Relaxed structures from a DFT study of Al(CH3)2Cl adsorbed on Al/Ni-terminated NiAl(110) precovered with 3.0 (EtCp) per nm²

They can include metastable forms and reference structures, such as a clean host or a free molecule. Learned potentials proposed many of the starting structures, and made any amorphous part.

A slab (Al57C37ClH51Ni56), relaxed in rev-vdW-DF2 with the first 56 atoms held:
202
Lattice="14.112 0 0 -4.704 11.6418 0 0 0 32.5" pbc="T T F"
Ni 0 0 6
Ni 7.056 0 6
Al 4.704 0.832 6
Al 11.76 0.832 6
Ni 2.352 1.663 6
Ni 9.408 1.663 6
Al 0 2.495 6
Al 7.056 2.495 6
Ni 4.704 3.326 6
Ni 11.76 3.326 6
Al 2.352 4.158 6
Al 9.408 4.158 6
Ni 0 4.989 6
Ni 7.056 4.989 6
Al -2.352 5.821 6
Al 4.704 5.821 6
Ni 2.352 6.652 6
Ni 9.408 6.652 6
Al 0 7.484 6
Al 7.056 7.484 6
Ni -2.352 8.316 6
Ni 4.704 8.316 6
Al 2.352 9.147 6
Al 9.408 9.147 6
Ni 0 9.979 6
Ni 7.056 9.979 6
Al -2.352 10.81 6
Al 4.704 10.81 6
Ni 3.528 0 8.037
Ni 10.584 0 8.037
Al 1.176 0.832 8.037
Al 8.232 0.832 8.037
Ni 5.88 1.663 8.037
Ni 12.936 1.663 8.037
Al 3.528 2.495 8.037
Al 10.584 2.495 8.037
Ni 1.176 3.326 8.037
Ni 8.232 3.326 8.037
Al -1.176 4.158 8.037
Al 5.88 4.158 8.037
Ni 3.528 4.989 8.037
Ni 10.584 4.989 8.037
Al 1.176 5.821 8.037
Al 8.232 5.821 8.037
Ni -1.176 6.652 8.037
Ni 5.88 6.652 8.037
Al 3.528 7.484 8.037
Al 10.584 7.484 8.037
Ni 1.176 8.316 8.037
Ni 8.232 8.316 8.037
Al -1.176 9.147 8.037
Al 5.88 9.147 8.037
Ni -3.528 9.979 8.037
Ni 3.528 9.979 8.037
Al 1.176 10.81 8.037
Al 8.232 10.81 8.037
Al 4.716 0.84 10.028
Ni 4.707 3.328 9.998
Al 2.328 4.19 10.046
Ni 0.003 4.976 10.043
Al 4.693 5.837 10.001
Ni 2.354 6.671 9.989
Al 0.001 7.496 10.014
Al 7.048 7.483 10.023
Al 9.407 9.156 9.992
Ni 7.024 9.995 10.048
Ni -0.009 0.044 10.071
Al 11.748 0.834 10.137
Ni 2.325 1.671 10.087
Al -0.001 2.515 10.121
Al 7.031 2.482 10.082
Al 9.402 4.15 10.146
Ni 7.055 4.955 10.061
Al 11.741 5.816 10.062
Ni 9.431 6.637 10.071
Ni -2.319 8.34 10.073
Ni 4.692 8.35 10.088
Al 2.353 9.157 10.058
Ni -0.021 9.99 10.126
Al -2.331 10.822 10.073
Al 4.696 10.824 10.069
Ni 2.348 11.618 10.078
Ni 9.427 1.68 10.171
Ni 11.722 3.295 10.178
Ni -1.144 6.707 11.92
Ni 5.824 6.651 11.93
Ni 1.099 8.344 11.939
Ni 8.262 8.335 11.911
Ni -3.57 9.956 11.907
Ni 3.604 0.064 12.008
Al 3.477 2.635 11.96
Ni 3.531 5.097 11.95
Al 1.218 0.746 12.123
Al 8.145 0.87 12.055
Ni 5.725 1.692 12.115
Ni 12.939 1.726 12.147
Ni 8.043 3.355 12.128
Al -1.179 4.241 12.082
Al 5.769 4.212 12.085
Al 1.187 5.93 12.109
Al 8.169 5.896 12.062
Al 3.469 7.501 12.116
Al 10.594 7.56 12.138
Ni 3.5 9.984 12.079
Al 8.231 10.794 12.067
Ni 5.824 11.524 12.133
Ni 1.236 3.487 12.157
Ni 10.6 5.117 12.169
Al 5.95 9.045 12.162
Al 1.197 10.806 12.168
Al 10.566 2.439 12.31
Al -1.248 9.154 12.509
H 3.652 0.315 13.786
C 4.758 0.595 13.856
C -0.782 2.723 14.034
C 8.202 4.476 13.95
C 9.433 5.316 13.981
C 4.349 11.091 13.952
C -0.429 1.324 14.094
C 1.542 2.586 14.147
C 8.616 3.102 14.075
C 0.462 3.527 14.138
C 10.557 4.428 14.125
C 3.752 9.772 14.149
C 1.031 1.218 14.167
C 5.786 10.959 14.21
H 8.501 0.334 14.3
C 10.086 3.019 14.304
H 4.507 2.789 14.411
H 7.264 4.844 14.376
H 9.423 6.317 14.418
H 13.037 0.558 14.527
C 5.066 1.86 14.516
H 7.954 2.371 14.544
H 12.42 3.084 14.498
H 2.727 9.624 14.473
H 0.728 10.183 14.518
C 0.912 11.254 14.528
H 11.084 0.148 14.585
H 2.518 2.849 14.557
H 11.456 4.78 14.635
H -2.101 6.712 14.553
C 4.804 8.908 14.609
H 8.087 9.031 14.552
H 1.526 0.412 14.715
H -0.249 5.507 14.683
H -0.193 8.509 14.744
C -1.252 8.795 14.715
C 6.012 9.6 14.678
H 1.486 5.272 14.862
C -2.237 7.734 14.898
H 4.658 7.869 14.902
C 0.51 4.772 15.003
H 6.823 6.955 15.179
C 7.269 9.078 15.303
C 6.338 0.269 15.534
C -1.752 9.907 15.509
C 5.986 1.636 15.555
H 11.443 1.955 15.702
C 10.416 2.349 15.652
C -3.281 8.228 15.661
H -1.212 10.831 15.695
H 9.757 1.474 15.77
C 7.083 7.704 15.945
H 9.946 7.675 15.97
C -2.986 9.581 16.044
H 7.603 9.808 16.061
H 6.633 3.596 16.174
H 2.313 11.427 16.239
H 9.486 10.945 16.291
C 0.312 4.432 16.487
H 7.999 7.37 16.451
C 6.345 2.629 16.622
H -0.655 3.935 16.658
H 6.276 7.717 16.693
C 10.195 3.296 16.842
H 9.192 3.748 16.809
H 1.102 3.753 16.846
H 10.928 4.117 16.851
C -3.849 10.456 16.91
H 2.131 0.59 16.996
H 4.305 3.269 17.072
H 0.334 5.344 17.102
H 7.226 2.269 17.178
C 5.182 2.865 17.599
H 9.709 9.819 17.622
C -3.084 11.535 17.678
H 10.292 2.752 17.794
H 4.878 1.923 18.079
H 0.938 0.488 18.304
H -2.32 11.085 18.33
H 5.464 3.581 18.386
H -2.285 8.16 19.847
H -1.445 9.464 20.685
C -2.094 8.587 20.844
Cl 0.407 6.21 21.155
H -3.046 8.952 21.255
Al -1.211 7.298 22.01
C -1.622 6.901 23.874
H -1.794 5.822 24.013
H -2.509 7.438 24.239
H -0.775 7.166 24.525

A slab (Al57C37ClH51Ni56), relaxed in rev-vdW-DF2 with the first 56 atoms held:
202
Lattice="14.112 0 0 -4.704 11.6418 0 0 0 32.5" pbc="T T F"
Ni 0 0 6
Ni 7.056 0 6
Al 4.704 0.832 6
Al 11.76 0.832 6
Ni 2.352 1.663 6
Ni 9.408 1.663 6
Al 0 2.495 6
Al 7.056 2.495 6
Ni 4.704 3.326 6
Ni 11.76 3.326 6
Al 2.352 4.158 6
Al 9.408 4.158 6
Ni 0 4.989 6
Ni 7.056 4.989 6
Al -2.352 5.821 6
Al 4.704 5.821 6
Ni 2.352 6.652 6
Ni 9.408 6.652 6
Al 0 7.484 6
Al 7.056 7.484 6
Ni -2.352 8.316 6
Ni 4.704 8.316 6
Al 2.352 9.147 6
Al 9.408 9.147 6
Ni 0 9.979 6
Ni 7.056 9.979 6
Al -2.352 10.81 6
Al 4.704 10.81 6
Ni 3.528 0 8.037
Ni 10.584 0 8.037
Al 1.176 0.832 8.037
Al 8.232 0.832 8.037
Ni 5.88 1.663 8.037
Ni 12.936 1.663 8.037
Al 3.528 2.495 8.037
Al 10.584 2.495 8.037
Ni 1.176 3.326 8.037
Ni 8.232 3.326 8.037
Al -1.176 4.158 8.037
Al 5.88 4.158 8.037
Ni 3.528 4.989 8.037
Ni 10.584 4.989 8.037
Al 1.176 5.821 8.037
Al 8.232 5.821 8.037
Ni -1.176 6.652 8.037
Ni 5.88 6.652 8.037
Al 3.528 7.484 8.037
Al 10.584 7.484 8.037
Ni 1.176 8.316 8.037
Ni 8.232 8.316 8.037
Al -1.176 9.147 8.037
Al 5.88 9.147 8.037
Ni -3.528 9.979 8.037
Ni 3.528 9.979 8.037
Al 1.176 10.81 8.037
Al 8.232 10.81 8.037
Ni 4.755 3.329 10.017
Al 2.351 4.16 10.046
Ni 0.021 4.938 10.031
Ni 7.07 4.971 10.041
Al 4.723 5.824 10.017
Al 11.759 5.815 10.038
Ni 9.422 6.643 10.039
Ni 2.374 6.662 10.016
Al -0.018 7.472 10.024
Al 7.064 7.476 10.043
Al 9.388 9.126 10.009
Ni 7.033 9.967 10.032
Al 4.732 0.843 10.052
Al 11.795 0.833 10.069
Ni 2.342 1.635 10.108
Ni 9.416 1.672 10.055
Al 0.013 2.477 10.139
Al 7.061 2.484 10.12
Ni 11.749 3.294 10.11
Al 9.398 4.144 10.07
Ni -2.357 8.296 10.116
Ni 4.715 8.318 10.135
Al 2.381 9.143 10.075
Ni 0.013 9.985 10.11
Al -2.314 10.789 10.088
Al 4.686 10.791 10.053
Ni -4.684 11.634 10.072
Ni 2.323 11.618 10.067
Ni 3.583 5.044 11.934
Ni -1.191 6.637 11.95
Ni 5.869 6.654 11.947
Ni 1.119 8.291 11.912
Ni -3.607 9.902 11.908
Ni 5.878 11.639 11.919
Ni 3.65 0.031 12.027
Al 8.214 0.789 12.034
Al 3.535 2.602 11.971
Ni 10.6 5.027 11.958
Ni 8.247 8.315 11.97
Al 1.23 0.701 12.124
Ni 8.261 3.324 12.105
Ni 1.256 3.411 12.147
Al -1.183 4.196 12.093
Al 1.194 5.863 12.067
Al 8.205 5.87 12.099
Ni 3.589 9.939 12.082
Al 8.203 10.784 12.099
Ni 5.829 1.696 12.16
Ni 12.84 1.724 12.17
Al 10.53 2.465 12.23
Al 5.892 4.205 12.151
Al 1.244 10.743 12.221
Al 3.508 7.449 12.257
Al 10.546 7.484 12.323
Al -1.241 9.118 12.32
Al 5.944 9.124 12.291
H 3.647 0.19 13.829
C 4.772 0.351 13.887
H 8.24 3.166 13.9
C 0.882 1.174 14.139
C 13.541 1.394 14.119
C 1.497 2.505 14.118
C -0.818 2.812 14.062
C 9.37 3.103 14.056
C 0.489 3.522 14.132
H 3.466 10.443 14.248
C 5.263 1.648 14.349
C 3.997 9.488 14.258
H 4.651 2.552 14.376
H -2.02 6.304 14.422
H 2.495 2.688 14.524
H 12.401 3.247 14.519
H 9.705 5.287 14.514
H 12.83 0.699 14.568
H 9.543 0.905 14.628
C -2.285 7.346 14.587
H 2.305 8.05 14.573
C 3.381 8.226 14.555
C -1.354 8.458 14.605
C 5.391 9.353 14.594
H 0.668 9.943 14.629
C 0.9 11 14.558
H 1.323 0.362 14.719
H -0.04 5.56 14.669
H -0.279 8.281 14.66
H 6.08 10.194 14.701
C 9.831 1.94 14.824
C 9.927 4.254 14.767
H 1.679 5.174 14.803
H 7.668 7.685 14.793
C 0.665 4.768 14.977
C 4.381 7.355 15.051
C 10.615 7.8 15.137
C 5.608 8.043 15.102
H 6.595 5.431 15.162
C 6.283 1.423 15.319
H 4.227 6.31 15.32
H 9.725 7.199 15.31
C -2.037 9.542 15.254
C 6.493 0.045 15.415
H -1.583 10.501 15.501
H 9.094 10.497 15.48
C 6.919 7.528 15.595
C -3.346 9.155 15.55
H 7.113 3.371 15.666
C 10.664 3.806 15.846
C 10.611 2.368 15.886
C 6.899 6.064 16.011
H 2.501 11.211 16.091
C 6.844 2.466 16.233
C 9.704 9.964 16.236
H 7.892 5.725 16.344
H 7.252 8.154 16.442
C 0.478 4.464 16.471
H 11.151 0.442 16.632
H 11.195 4.44 16.559
H 7.778 2.098 16.686
H -0.524 4.057 16.672
H 9.006 9.268 16.729
H 1.5 0.059 16.843
H 1.217 3.726 16.818
H 6.189 5.89 16.835
C 11.274 1.502 16.915
H 12.363 1.698 16.922
H 4.924 3.273 16.913
H 0.597 5.379 17.069
C 5.849 2.852 17.34
C -3.883 10.953 17.28
H 9.399 11.501 17.752
H 5.57 1.972 17.939
H 6.284 3.606 18.013
H -3.327 10.424 18.069
C 10.722 1.724 18.331
H 9.649 1.485 18.373
H 10.85 2.77 18.645
H 9.248 6.12 19.031
H 10.4 7.456 19.004
H 11.245 1.091 19.063
C 9.693 6.913 19.655
H 8.894 7.611 19.944
Cl 12.096 4.679 20.73
Al 10.627 6.153 21.191
C 10.383 6.573 23.078
H 9.671 7.395 23.24
H 11.339 6.849 23.548
H 10.01 5.692 23.626
